α-cristobalite SiO2(101) with 4.9 single silanols per nm², reaction O-AlMeCl* + NH2 → O-AlCl(CH2)* + NH3 (hydrogen abstraction by a radical; following O-H* + AlMe2Cl → O-AlMeCl* + CH4; the grafted Al is bonded to one O and one OH of the surface), 1.63 nm² cell
functional: r2SCAN+rVV10
remark: not checked against measurements; a lower path may exist; depends by tenths of an eV on whether the radical is hydrogen-bonded; depends on whether the radical takes a hydrogen bond
activation barrier (from the adsorbed state): 0.27 eV
transition-state energy (relative to the separated reactants): 0.16 eV
reverse barrier (from the adsorbed products): 0.61 eV

H-terminated Ge(110) (one H per surface Ge atom), etch step (*Ge)(*GeH)2Ge(CH3) + H2O(g) → (*Ge)(*GeH)Ge(CH3)(OH) + *GeH2 (H2O breaking the Ge-Ge chain bond), 1.36 nm² supercell
functional: rev-vdW-DF2//r2SCAN+rVV10
remark: r2SCAN+rVV10 missed its lab check on barriers; a higher saddle may lie on the way; the saddle covers only part of the step
activation barrier (from the adsorbed state): 2.29 eV
transition-state energy (relative to the separated reactants): 2.11 eV
reverse barrier: 0.66 eV